Computed values

## PbCdSeTe (R3m), As substituting for Se, 1 in 7
PBE results
calculated widest band gap in the vicinity of the Fermi level: 0.237 eV
calculated energy of the lowest unoccupied state relative to the highest occupied state: 0.000 eV

## pyrochlore Sn2La2O7
r²SCANh results
calculated widest band gap in the vicinity of the Fermi level: 4.342 eV
calculated energy of the lowest unoccupied state relative to the highest occupied state: 4.342 eV
lab value: optical gap 3.93 eV (cubic, hydrothermal powder, 13 nm crystallites, from absorption edge, UV-vis diffuse reflectance)

## tetragonal Al3BN4 (P-42m), +2.4% biaxial strain in the (001) plane
HSE06@PBE results
calculated widest band gap in the vicinity of the Fermi level: 4.358 eV
calculated energy of the lowest unoccupied state relative to the highest occupied state: 4.358 eV

## rhombohedral Al2YLaO6 (R32), Y_Al[0], 40-atom host supercell
PBE results
calculated widest band gap in the vicinity of the Fermi level: 4.598 eV
calculated energy of the lowest unoccupied state relative to the highest occupied state: 4.598 eV

## orthorhombic Be4MgSSe4 (Imm2)
HSE06 results
calculated widest band gap in the vicinity of the Fermi level: 3.404 eV
calculated energy of the lowest unoccupied state relative to the highest occupied state: 3.404 eV

## trigonal HfSiC2 (P3m1), V_C[0] (site 3 of 6), 36-atom host supercell
PBE results
calculated widest band gap in the vicinity of the Fermi level: 0.715 eV
calculated energy of the lowest unoccupied state relative to the highest occupied state: 0.000 eV

## trigonal Li2ClBr (P3m1), V_Li[0] (next to 1 Br and 3 Cl), 36-atom host supercell
r²SCAN0 results
calculated widest band gap in the vicinity of the Fermi level: 6.540 eV
calculated energy of the lowest unoccupied state relative to the highest occupied state: 1.131 eV
maximum local spin moment: 0.226 Bohr magnetons

## monoclinic Al2Ga3As2Sb3 (Cm), Sb_As[0], 30-atom host supercell
HSE06@PBE results
calculated widest band gap in the vicinity of the Fermi level: 1.065 eV
calculated energy of the lowest unoccupied state relative to the highest occupied state: 1.065 eV

## tetragonal Cd2SSe (P-4m2)
r2SCAN results
calculated widest band gap in the vicinity of the Fermi level: 1.231 eV
calculated energy of the lowest unoccupied state relative to the highest occupied state: 1.231 eV

## orthorhombic Ti2LaKO6 (Amm2)
HSE06 results
calculated widest band gap in the vicinity of the Fermi level: 3.400 eV
calculated energy of the lowest unoccupied state relative to the highest occupied state: 3.400 eV

## nitratine (NaNO3) (R-3c)
PBE results
calculated widest band gap in the vicinity of the Fermi level: 2.977 eV
calculated energy of the lowest unoccupied state relative to the highest occupied state: 2.977 eV

## 2H-SiC (P63mc), neutral C vacancy, under +1.5% of biaxial strain in the (0001) plane, 36-atom cell
HSE06 results
calculated widest band gap in the vicinity of the Fermi level: 2.025 eV
calculated energy of the lowest unoccupied state relative to the highest occupied state: 0.000 eV
lab value: undoped SiC (2H, P63mc): band gap 3.33 eV (indirect)

## orthorhombic Zr3HfO8 (Amm2), V_O[0] (site 1 of 6), 24-atom host supercell
LDA results
calculated widest band gap in the vicinity of the Fermi level: 2.896 eV
calculated energy of the lowest unoccupied state relative to the highest occupied state: 0.867 eV

## AlCl3, neutral Cl vacancy in a sheet, 32-atom cell
PBEsol results
calculated widest band gap in the vicinity of the Fermi level: 2.936 eV
calculated energy of the lowest unoccupied state relative to the highest occupied state: 1.154 eV

## tetragonal TiZr2HfO8 (I-4)
revTPSS results
calculated widest band gap in the vicinity of the Fermi level: 3.516 eV
calculated energy of the lowest unoccupied state relative to the highest occupied state: 3.516 eV

## trigonal AlIn2N3 (P3m1)
PBE0@PBE results
calculated widest band gap in the vicinity of the Fermi level: 1.738 eV
calculated energy of the lowest unoccupied state relative to the highest occupied state: 1.738 eV